formula, case, method, remark, "effective long-range hopping barrier with the deepest site as energy zero, charge +1 [eV]"
a-In-Si-O (In:Si = 5:1) containing an H_i defect, "N = 155 atoms, sample 5", HSE06 (relaxed in HSE06), "a learned potential made the glass; the activation energy is too high, to judge by measurements on In-Ga-Zn oxides", 1.24
interstitial H in amorphous In-Sn-Zn oxide (In:Sn:Zn = 4:1:1), 150-atom sample no. 5, HSE06 (relaxed in HSE06), "a learned potential made the glass; the activation energy is too high, to judge by measurements on In-Ga-Zn oxides", 1.41
interstitial H in amorphous In-Ga-Zn oxide (In:Ga:Zn = 1:2:1), 171-atom sample no. 8, r2SCAN, "a learned potential made the glass; the activation energy is too high, to judge by measurements", 1.44
a-In-Sn-O (In:Sn = 5:1) containing an H_i defect, "N = 155 atoms, sample 1", DD-PBE0, "a learned potential made the glass; the activation energy is too high, to judge by measurements on In-Ga-Zn oxides", 1.39
interstitial H in amorphous In-Ga-Zn-O with an In:Ga:Zn atomic ratio of 5:1:3, "N = 168 atoms, sample 1", HSE06 (relaxed in HSE06), "a learned potential made the glass; the activation energy is too high, to judge by measurements", 1.19